DFT results

Task: estimate the HSE06 result for triclinic BaMn2P4O14 [P-1].
Answer: sizes of the largest moments within atomic spheres (Mn) 3.36 μB